First-principles data

ordered Ga0.75Al0.25Te0.25Se0.75 (space group P3m1), Te-site Sb (Sb_Te) (next to 3 Al), 1 in 6 by r2SCAN+D3(BJ)-ATM => energy of substitution 1.66 eV
Rh7Al (space group Fm-3m), Rh-site Pd (Pd_Rh) (next to 2 Al and 10 Rh), 1 in 28 by HSE06 hybrid DFT => energy of substitution 0.21 eV
GeSi3C (space group R3m), Si-site Al (Al_Si) (site 3 of 6), 1 in 18 by HSE06 hybrid DFT => energy of substitution 1.30 eV
Ti2NbAl9 (space group I4/mmm), Ti-site Hf (Hf_Ti), 1 in 8 by DFT (PBEsol) (remark: doubtful: it relaxed to a cell whose proportions differ from the given one's by over 8%) => energy of substitution 0.10 eV
chalcopyrite zinc silicon diarsenide, Zn-site Au (Au_Zn), 1 in 16 by r2SCAN+SOC (remark: doubtful: it includes the strain energy of another functional's geometry) => energy of substitution 1.50 eV
Ca2Pd4ZnGe3 (space group P-4m2), Pd-site In (In_Pd) (site 1 of 3), 1 in 16 by DFT (PBEsol) => energy of substitution 1.04 eV
PbCd3SSe3 (space group Pmm2), Pb-site Sb (Sb_Pb), 1 in 4 by HSE06 hybrid DFT (remark: doubtful: it includes the strain energy of another functional's geometry) => energy of substitution 1.41 eV
KBiO2 (space group C2/c), Bi-site Si (Si_Bi), 1 in 8 by vdW-DF-cx (remark: doubtful: it includes the strain energy of another functional's geometry) => energy of substitution -2.77 eV
Zr2GaSb3 (space group P-4m2), Sn substituting for Ga, 1 in 4 by r2SCAN+SOC => energy of substitution 0.42 eV
ordered In0.75Ga0.25As (space group Pm), As-site S (S_As) (site 4 of 4), 1 in 16 by DFT-LDA (remark: doubtful: it includes the strain energy of another functional's geometry) => energy of substitution -0.16 eV
YRu2Zn2C (space group P4/mmm), C-site P (P_C), 1 in 4 by r2SCAN+SOC (remark: doubtful: it includes the strain energy of another functional's geometry) => energy of substitution -1.03 eV
HfV3In2C2 (space group P3m1), Mo substituting for V (site 3 of 3), 1 in 12 by mBEEF (remark: doubtful: it includes the strain energy of another functional's geometry) => energy of substitution 0.61 eV
InSb (space group P3m1), Se substituting for In, 1 in 18 by PET-OMat-S+D3(BJ) (machine-learned potential) => energy of substitution 1.36 eV
Ti3NiS6 (space group P-31c), Sn substituting for Ni, 1 in 4 by r2SCAN+rVV10 => energy of substitution 0.42 eV
ordered TiVGe0.5Si0.5 (space group P4mm), vanadium-site W (W_V), 1 in 8 by r2SCAN+SOC (remark: doubtful: it includes the strain energy of another functional's geometry) => energy of substitution 0.62 eV
ZrNi5As (space group P4/mmm), As-site Sn (Sn_As), 1 in 4 by r2SCAN meta-GGA => energy of substitution 1.24 eV